Relaxed structures from a DFT study of interstitial Ag in B4C (Cm)

They can include metastable forms and reference structures, such as a clean host or a free molecule. Learned potentials proposed many of the starting structures, and made any amorphous part.

A periodic cell (AgB96C24, charge -3), relaxed in DD-RSH-CAM with forces of up to 0.23 eV/Å left:
121
Lattice="-4.8622 0 8.8409 -8.7521 -5.594 -0.0004 8.7521 -5.594 0.0004" pbc="T T T"
B -4.393 -8.385 0.04
C -2.657 -8.375 0.001
B -0.032 -5.604 0.015
C -2.701 -2.843 0.044
B 4.357 -8.364 0.082
B 0.905 -9.761 0.489
B -3.507 -6.955 0.544
B 0.854 -7.027 0.533
B 0.835 -4.165 0.534
B 0.91 -1.469 0.5
B 5.105 -6.877 0.618
B 5.107 -4.297 0.588
B -3.534 -4.224 0.584
B -0.569 -10.303 1.341
B -2.049 -9.316 1.341
B -2.02 -7.497 1.369
B -6.352 -6.503 1.353
B 2.352 -6.492 1.377
B -6.364 -4.697 1.362
B 2.348 -4.68 1.372
B -2.041 -3.695 1.408
B -2.054 -1.889 1.363
B -0.56 -0.926 1.368
B -4.943 -7.46 1.466
B 3.748 -7.506 1.518
B -0.601 -6.504 1.45
B -0.614 -4.692 1.456
B -4.971 -3.71 1.488
B 3.753 -3.657 1.492
B 0.924 -9.786 2.222
B 0.942 -1.436 2.242
B -3.437 -6.959 2.294
B 0.918 -7.017 2.277
B -3.469 -4.214 2.327
B 0.905 -4.18 2.289
B 5.258 -6.924 2.382
B 5.253 -4.247 2.354
B -2.58 -8.401 2.802
B -8.717 -5.596 2.847
B -6.944 -5.61 2.762
B 1.827 -5.594 2.819
B -2.599 -2.768 2.838
B -4.374 -8.371 2.919
B -0.005 -5.594 2.928
C 1.006 -8.432 3.042
B -4.425 -2.816 2.955
C -3.33 -5.595 3.128
C 1.038 -2.792 3.1
C 5.355 -5.565 3.263
B -0.322 -8.348 3.531
B -4.686 -5.611 3.572
B -0.302 -2.768 3.597
C -1.626 -8.315 4.09
C 2.675 -5.656 4.133
C -6.037 -5.63 4.064
C -1.635 -2.752 4.126
B 4.196 -5.775 4.299
B -2.288 -11.086 4.393
B 1.791 -8.467 4.407
C -5.094 -8.361 4.379
B -2.469 -5.563 4.441
C -0.748 -5.568 4.428
C -9.385 -5.549 4.362
C -5.242 -2.911 4.383
B 1.93 -2.808 4.414
B -5.964 -6.968 4.934
B -6.018 -4.294 4.924
B 2.788 -4.25 4.925
B -1.441 -9.663 4.952
B -1.619 -6.99 4.973
B 2.474 -7.003 4.953
B -1.588 -4.127 4.979
B -1.513 -1.366 4.97
B -4.387 -9.222 5.721
B -4.464 -7.451 5.743
B -8.751 -4.724 5.746
B -4.828 -2.083 5.71
B -8.754 -6.492 5.781
B -0.146 -6.497 5.812
B -0.078 -4.695 5.806
B -4.536 -3.765 5.768
C -4.2 -0.736 5.751
B -2.821 -10.081 5.863
B 1.172 -7.612 5.874
B -7.372 -7.502 5.861
B -3.062 -6.464 5.862
B -3.062 -4.662 5.859
B -7.424 -3.792 5.851
B 1.377 -3.711 5.864
B -2.746 -0.619 5.915
B -5.793 -9.792 6.62
B -1.356 -9.669 6.708
B 2.631 -7.137 6.683
B -10.175 -6.956 6.722
B -5.878 -6.987 6.694
B -1.564 -6.975 6.726
B -5.945 -4.296 6.705
B -1.534 -4.14 6.718
B 3.637 -5.738 7.007
B -4.979 -8.377 7.183
B -9.273 -5.547 7.23
B -5.135 -2.878 7.209
B -6.77 -8.421 7.335
B -2.489 -5.563 7.332
B -0.705 -5.572 7.297
B -10.989 -5.478 7.374
B -6.915 -2.898 7.367
C -5.748 -5.646 7.529
C -1.382 -2.747 7.548
C -1.32 -8.339 7.566
B -2.683 -8.377 7.984
B -7.072 -5.589 8.031
B -2.747 -2.796 7.972
Ag 1.883 -5.576 8.11
C -4.026 -8.375 8.484
C -4.094 -2.83 8.457
C -8.395 -5.573 8.562
B -13.415 -5.64 8.669
C -0.062 -5.593 8.689
C -11.765 -5.565 8.833
C -3.177 -5.583 8.835

A periodic cell (AgB96C24, charge +2, net moment 1 μB), relaxed in DD-RSH-CAM with forces of up to 0.15 eV/Å left:
121
Lattice="-4.8622 0 8.8409 -8.7521 -5.594 -0.0004 8.7521 -5.594 0.0004" pbc="T T T"
B 0.888 -9.748 0.514
B 0.891 -7.06 0.513
B -3.503 -6.969 0.511
B 5.156 -6.94 0.511
B -3.594 -4.27 0.507
B 0.903 -4.194 0.515
B 5.251 -4.242 0.511
B 0.905 -1.424 0.516
B -2.111 -3.837 1.23
B -2.112 -1.781 1.23
B -1.993 -9.298 1.324
B -1.993 -7.511 1.322
B -6.346 -6.49 1.338
B 2.374 -6.526 1.338
B -6.378 -4.689 1.335
B 2.406 -4.725 1.337
B -0.557 -10.25 1.416
B -4.936 -7.492 1.425
B 3.77 -7.502 1.433
B -0.556 -6.553 1.417
B -0.596 -4.808 1.365
B -4.982 -3.708 1.434
B 3.816 -3.718 1.428
B -0.596 -0.807 1.367
Ag -0.641 -2.806 2.245
B 0.953 -9.758 2.27
B -7.695 -6.998 2.315
B -3.42 -6.98 2.258
B 0.953 -7.047 2.268
B 5.28 -6.973 2.278
B -3.47 -4.237 2.275
B 1.054 -4.212 2.316
B 5.332 -4.231 2.257
B -2.542 -8.402 2.774
B -6.913 -5.569 2.796
B 1.839 -5.642 2.796
B -4.325 -8.403 2.897
B -8.714 -5.58 2.895
B 0.037 -5.631 2.894
B -4.393 -2.809 2.928
B -2.649 -2.807 2.901
C 1.091 -8.402 3.097
C -3.299 -5.616 3.086
C 5.451 -5.595 3.088
C 1.179 -2.809 3.177
B -0.258 -8.404 3.566
B -4.641 -5.6 3.562
B 4.109 -5.61 3.563
C -1.602 -8.403 4.067
C -5.975 -5.589 4.086
C 2.775 -5.621 4.087
C -1.586 -2.811 4.215
B -6.673 -8.402 4.415
C -5.003 -8.401 4.408
C -9.463 -5.585 4.374
B -2.443 -5.62 4.407
C -0.711 -5.625 4.373
B 6.309 -5.596 4.408
B -6.807 -2.811 4.421
C -5.092 -2.809 4.412
B 0.135 -2.813 4.484
B -1.561 -9.758 4.93
B -1.558 -7.049 4.928
B -5.902 -6.941 4.941
B 2.849 -4.271 4.94
B 2.818 -6.974 4.954
B -5.932 -4.239 4.953
B -1.591 -4.196 4.957
B -1.589 -1.425 4.958
B -8.84 -6.497 5.713
B -0.043 -6.514 5.745
B -8.796 -4.7 5.744
B -0.088 -4.719 5.708
B -4.421 -9.311 5.767
B -7.373 -7.507 5.814
B -4.42 -7.499 5.766
B 1.373 -7.496 5.847
B -7.379 -3.715 5.848
B -4.434 -3.711 5.78
B 1.378 -3.699 5.816
B -4.434 -1.912 5.777
B -2.997 -10.287 5.852
B -2.996 -6.519 5.853
B -3.021 -4.712 5.859
B -3.019 -0.908 5.86
B -1.474 -9.775 6.681
B -5.86 -6.968 6.695
B -1.471 -7.03 6.678
B 2.883 -6.981 6.702
B -5.869 -4.23 6.701
B -1.495 -4.19 6.696
B 2.891 -4.243 6.694
B -1.497 -1.427 6.695
B -5.008 -8.402 7.214
B -9.354 -5.612 7.197
B -0.599 -5.598 7.194
B -4.992 -2.808 7.228
B -6.801 -8.403 7.322
B -11.148 -5.599 7.324
B -2.397 -5.613 7.322
B -6.805 -2.809 7.325
C -1.364 -8.399 7.497
C -5.735 -5.612 7.514
C 3.016 -5.599 7.513
C -1.346 -2.809 7.498
B -2.712 -8.403 7.967
B -7.072 -5.58 8.028
B 1.681 -5.63 8.028
B -2.692 -2.808 7.976
C -4.049 -8.403 8.483
C -8.433 -5.612 8.487
C 0.319 -5.598 8.487
C -4.025 -2.808 8.509
B -4.834 -11.177 8.811
C -7.516 -8.402 8.802
B -0.524 -8.403 8.829
C -11.865 -5.592 8.809
B -4.832 -5.632 8.811
C -3.112 -5.617 8.808
C -7.563 -2.809 8.795
B -0.489 -2.809 8.831

A periodic cell (AgB96C24, charge -1), relaxed in HSE06 with forces of up to 0.11 eV/Å left:
121
Lattice="-4.8622 0 8.8409 -8.7521 -5.594 -0.0004 8.7521 -5.594 0.0004" pbc="T T T"
B 4.387 -8.374 0.019
C -2.638 -2.793 0.001
B 0.014 -0.042 0.003
Ag -0.991 -8.645 0.264
B 0.958 -9.803 0.514
B 0.918 -6.992 0.499
B 5.248 -6.975 0.54
B -3.507 -4.176 0.527
B 0.859 -4.177 0.492
B 0.891 -1.467 0.515
B -3.622 -6.789 0.571
B 5.232 -4.358 0.614
B -6.363 -6.529 1.34
B 2.389 -6.486 1.344
B 2.37 -4.692 1.302
B -4.958 -7.517 1.424
B -2.08 -7.308 1.436
B -6.344 -4.717 1.352
B -0.569 -4.669 1.419
B -4.941 -3.689 1.45
B -2 -3.696 1.35
B 3.812 -3.734 1.393
B -1.995 -1.911 1.355
B -0.542 -0.966 1.439
B 3.806 -7.482 1.452
B -0.577 -6.439 1.481
B -0.563 -10.419 1.55
B -2.129 -9.659 1.582
B 0.953 -4.176 2.239
B -3.49 -6.971 2.302
B 0.955 -7.012 2.263
B -7.779 -4.205 2.285
B -3.429 -4.215 2.278
B 0.972 -1.452 2.263
B -3.433 -1.396 2.291
B 5.184 -4.289 2.359
B -2.58 -8.439 2.781
B -6.902 -5.618 2.783
B 1.828 -5.588 2.772
B -2.554 -2.804 2.803
B -4.37 -8.417 2.897
B -8.677 -5.645 2.941
B 0.047 -5.573 2.903
B -4.356 -2.805 2.925
C 1.072 -8.401 3.091
C -3.291 -5.581 3.118
C 1.088 -2.821 3.062
C 5.444 -5.677 3.17
B -0.276 -8.4 3.571
B -4.629 -5.566 3.57
B 4.105 -5.59 3.598
B -0.254 -2.812 3.556
C -1.615 -8.396 4.076
C -5.968 -5.575 4.056
C 2.751 -5.605 4.068
C -1.588 -2.799 4.085
C -5.074 -8.405 4.341
C -9.432 -5.61 4.411
B -2.405 -5.591 4.412
C -0.682 -5.584 4.392
B -6.812 -2.802 4.431
C -5.086 -2.801 4.416
B 1.975 -2.805 4.356
B -2.405 -0.026 4.438
B -1.545 -9.764 4.936
B -5.888 -6.955 4.858
B -1.533 -7.026 4.926
B -1.546 -4.157 4.947
B 2.823 -4.246 4.911
B 2.807 -6.956 4.955
B -5.948 -4.241 4.963
B -1.531 -1.449 4.963
B -4.408 -9.316 5.703
B -7.327 -7.456 5.716
B -4.383 -7.493 5.666
B -2.985 -10.296 5.837
B -8.775 -6.489 5.769
B -2.973 -6.506 5.817
B -0.037 -6.488 5.756
B -8.794 -4.701 5.763
B -2.997 -4.69 5.847
B -0.042 -4.692 5.759
B -4.452 -3.72 5.787
B 1.387 -3.694 5.794
B -4.439 -1.908 5.78
B 1.374 -7.485 5.86
B -7.384 -3.706 5.864
B -2.987 -0.927 5.867
B -5.776 -6.936 6.566
B 2.904 -4.218 6.649
B -1.473 -9.774 6.679
B -1.466 -7.017 6.667
B 2.868 -6.963 6.717
B -5.917 -4.267 6.736
B -1.479 -4.173 6.694
B -1.465 -1.432 6.709
B -4.9 -8.37 7.071
B -6.782 -8.299 7.111
B -9.362 -5.577 7.241
B -0.617 -5.606 7.207
B -5.004 -2.814 7.215
B -11.15 -5.606 7.317
B -2.409 -5.6 7.304
B -6.794 -2.807 7.342
C -1.254 -8.39 7.482
C -5.873 -5.666 7.521
C -1.34 -2.808 7.532
C 2.966 -5.576 7.55
B -2.584 -8.385 7.919
B -2.676 -2.81 8.014
B -7.273 -6.124 8.065
B 1.629 -5.472 8.145
C -3.898 -8.369 8.433
C -7.575 -7.658 8.359
C 0.263 -5.663 8.514
C -4.032 -2.813 8.487
C -8.519 -5.46 8.57
B -9.072 -8.385 8.784
C -11.873 -5.62 8.81
B -4.929 -5.607 8.807
C -3.147 -5.592 8.792

A periodic cell (AgB96C24, charge -2, net moment 1 μB), relaxed in r2SCAN with forces of up to 0.21 eV/Å left:
121
Lattice="-4.8622 0 8.8409 -8.7521 -5.594 -0.0004 8.7521 -5.594 0.0004" pbc="T T T"
C -7.062 -5.615 0.007
B -0.04 -0.034 0.02
B 0.805 -9.792 0.549
B 0.99 -7.118 0.527
B -3.536 -6.94 0.508
B 5.163 -6.897 0.506
B -3.862 -4.193 0.533
B 0.912 -4.227 0.548
B 5.221 -4.221 0.514
B 0.841 -1.47 0.555
B -2.031 -9.338 1.327
B -1.952 -7.57 1.301
B 2.431 -6.464 1.327
C -1.779 -4.863 1.334
B -2.407 -3.515 1.299
B -0.631 -10.318 1.438
B -4.945 -7.474 1.444
B 3.754 -7.395 1.428
B -0.39 -6.7 1.442
B -6.396 -6.504 1.389
B -6.468 -4.688 1.385
B 2.428 -4.694 1.358
B 3.809 -3.686 1.442
B -2.105 -1.835 1.353
B -0.629 -0.934 1.445
B -0.32 -4.974 1.494
B -5.16 -3.573 1.455
B -3.371 -6.996 2.206
B 0.866 -9.804 2.302
B 1.074 -7.111 2.282
B 5.232 -6.891 2.285
B 1.004 -4.232 2.3
B 5.302 -4.2 2.273
B -3.715 -4.047 2.275
B 0.896 -1.459 2.29
B -2.702 -5.458 2.567
B -2.549 -8.407 2.764
B -7.018 -5.617 2.845
B 1.911 -5.637 2.807
B -2.714 -2.714 2.791
B -4.344 -8.358 2.905
B 0.198 -5.712 2.946
B -8.802 -5.624 2.913
B -4.495 -2.694 2.94
C 1.1 -8.443 3.141
C 5.432 -5.541 3.109
C 1.039 -2.845 3.125
B -0.325 -2.806 3.544
B -0.26 -8.407 3.561
B 4.111 -5.598 3.607
Ag -4.33 -5.575 3.854
C -1.668 -2.768 4.035
C -1.598 -8.406 4.067
C 2.792 -5.612 4.139
C -6.318 -5.599 4.218
B -2.219 -5.55 4.27
C -5.103 -8.391 4.407
C -9.494 -5.604 4.414
C -0.576 -5.627 4.405
B 6.286 -5.589 4.436
B -6.841 -2.819 4.494
C -5.148 -2.753 4.453
B 1.918 -2.809 4.45
B -1.519 -7.029 4.915
B -1.52 -4.119 4.925
B -1.582 -9.757 4.955
B 2.779 -6.962 5.004
B -6.047 -6.923 4.999
B -6.055 -4.285 5.028
B 2.81 -4.232 4.962
B -1.595 -1.433 4.952
B -4.448 -9.272 5.778
B -4.472 -7.456 5.774
B -8.839 -6.51 5.798
B -2.984 -6.479 5.786
B -0.036 -6.492 5.786
B -8.835 -4.703 5.797
B -2.978 -4.664 5.802
B -0.029 -4.68 5.764
B -4.483 -3.723 5.79
B -4.474 -1.912 5.815
B -3.034 -10.275 5.864
B -7.425 -7.508 5.9
B 1.348 -7.48 5.901
B -7.434 -3.697 5.93
B 1.377 -3.716 5.877
B -3.048 -0.905 5.874
B -1.499 -6.996 6.648
B -1.518 -9.767 6.699
B 2.847 -6.98 6.747
B -1.483 -4.154 6.67
B 2.882 -4.22 6.709
B -1.529 -1.415 6.708
B -5.932 -6.935 6.776
B -5.926 -4.264 6.802
B -5.016 -8.377 7.225
B -9.364 -5.593 7.239
B -0.615 -5.574 7.182
B -6.803 -8.404 7.335
B -11.191 -5.594 7.344
B -2.388 -5.591 7.274
B -5.036 -2.827 7.26
B -6.858 -2.789 7.372
C -1.43 -8.35 7.464
C 2.989 -5.593 7.544
C -1.394 -2.8 7.524
C -5.834 -5.618 7.682
B -2.751 -8.43 7.958
B 1.64 -5.577 8.006
B -2.733 -2.825 8.022
C -4.055 -8.467 8.507
C 0.291 -5.558 8.486
C -4.069 -2.841 8.542
C -8.517 -5.535 8.555
B -6.998 -5.412 8.717
C -7.525 -8.414 8.797
B -0.644 -8.318 8.828
B -4.72 -5.7 8.811
C -3.063 -5.634 8.784
B -0.503 -2.787 8.837
C -7.674 -2.686 8.804
